Calculated properties

| Compound | Symmetry | System | Functional | Mean density of states in a window of roughly ±0.4 eV centred on EF [states/eV per atom] |
|---|---|---|---|---|
| HfOs | No. 166 | Nb_Hf defect, 1-in-16 doping, with +2% equibiaxial strain parallel to (111) | DFT-PBE | 0.227 |